Simulation summary

formula & symmetry & system & method & net magnetization [Bohr magnetons per atom] \\
\hline
NbMo2ReS8 & P-6m2 & -2.25% biaxial strain in the (0001) plane & GGA-PBEsol & 0.00 \\
LiVNBr & P-6m2 & at 6 GPa & PBE+D3(BJ) & 0.10 \\
LiCo3O6 & C2/m & +2% biaxial strain in the (001) plane & r²SCAN & 0.20 \\
Ru5Ni3 & Im-3m & - & GGA-PBEsol & 0.08 \\